DFT results

According to LAK on r²SCAN geometries, an O atom (bonded to 2 Ga and 1 Zn; 1.51 Å from the defect) at interstitial H (charge -1; as a hydroxyl; nearest metals Ga at 2.4 Å, Zn at 2.6 Å, Ga at 2.6 Å, In at 2.7 Å and In at 2.9 Å) in melt-quenched amorphous InGaZnO4 (quench rate 3 K/ps) (remark: such values missed their lab check; a learned potential made the glass; metals trap two of the electrons, and in HSE06 such forms are almost never as stable as charge +1; includes a lasting rearrangement of the glass) has a C_Q (e²qQ/h) of ¹⁷O of 3.55 MHz.